{"formula": "CaCuP", "sg": "P63/mmc, #194", "xc": "r2SCAN", "average phonon frequency of the Ca atoms [cm^-1]": 178, "average phonon frequency of the Cu atoms [cm^-1]": 151, "average phonon frequency of the P atoms [cm^-1]": 255}
{"formula": "RbNdP4O12", "sg": "C2/c, #15", "xc": "r2SCAN", "wavenumber ν̃ of the most intense IR line [cm^-1]": 990, "I_IR of the strongest band [km/mol]": 2481, "sum of infrared (IR) band intensities [km/mol]": 13000, "highest polar longitudinal optical phonon frequency [cm^-1]": 1350}